DFT results

When monoclinic RuCoNiGe₆ (space group C2/m) is calculated with PBE, the cell volume per atom is 16.2 A^3/atom. We ran MACE-MPA-0 (machine-learned potential) on cubic MoRu₃ (space group Pm-3m) and found that its cell volume per atom is 14.5 A^3/atom. We ran PET-MAD-S 1.6 (machine-learned potential) on Pb2SSe (space group P4/mmm) and found that its cell volume per atom is 28.2 A^3/atom. When In3GaP4 (space group P-4m2) (+0.8% biaxial strain in the (001) plane) is calculated with PBE+D3, the cell volume per atom is 24.7 A^3/atom. We ran PBEsol on trigonal Zn₂SSe (space group P3m1) (biaxial ε_∥ = -1.6%, (0001) plane) and found that its cell volume per atom is 20.3 A^3/atom. We ran vdW-DF2 on tetragonal Ba₂RuNbO₆ (space group P4/mmm) (biaxial ε_∥ = +3%, (110) plane) and found that its cell volume per atom is 15.2 A^3/atom. When tetragonal Mn₃Co₃Sn₂ (space group P4mm) is calculated with SevenNet-l3i5 (machine-learned potential) (remark: not the ground state), the cell volume per atom is 13.5 A^3/atom. When rhombohedral AsSbSeTe₂ (space group R3m) is calculated with PET-MAD-S 1.6+D3(BJ) (machine-learned potential), the cell volume per atom is 28.7 A^3/atom.